| crystal | system | functional | remark | result |
|---|---|---|---|---|
| Ir(111) slab with a p(2×2) array of O adatoms in threefold fcc positions (¼ monolayer) | S atom (bonded to O and 2 Cl, and to Ir of the surface) of intact adsorbed SOCl2, coverage 0.98 per nm² | r2SCAN+rVV10 | at best metastable, as a reacted form is lower | bonded S–O distance 1.44 Å; distance from S to its nearest bonded Cl neighbour 2.10 Å; longest S–Cl bond 2.11 Å; d(S–Ir_surf) 2.18 Å; height h above the top non-H atom of the adsorbate-free slab 1.1 Å |
| baddeleyite-type HfO2 | sulfur substituting for oxygen, charge +2, at a 3-fold site of O, C1 symmetry | RPBE at r2SCAN's lattice | - | S-O bond distance at the defect site 1.741 Å |